Simulation summary

Compound & Case & Theory & Remark & Binding energy E$_b$ of the copper 2p3/2 level with respect to the Fermi energy after calibration to one experimental line [eV] & Cu 2p3/2 BE shift from the substrate signal [eV] \\
\hline
bare Cu(111) & surface Cu atom (bonded to 9 Cu, and to Br and Ti of the adsorbate; 0.1 Å above the adsorbate-free surface's top heavy atom; one of 2 alike) beside intact adsorbed TiBr4, coverage 1.14 per nm² & PBEsol ΔSCF on r2SCAN+rVV10 geometries & its lab check passed, but had no case like this & 932.65 & -0.16 \\